trigonal NaIrS$_{2}$(11-20) surface [P-3m1, No. 164], 5.4 Å thick; DFT (r2SCAN); γ$_{surf}$: 1.3 J m-2